{"formula": "ruthenium metal", "sg": "P6_3/mmc", "case": "Al_Ru–P_Ru defect pair, 96-site supercell, 2.90 Å apart, on lattice sites 2.65 Å apart, sharing 2 host neighbours", "xc": "r2SCAN", "minimum P-Ru distance [Å]": 2.51, "offset Δr(P) from the lattice site [Å]": 0.25}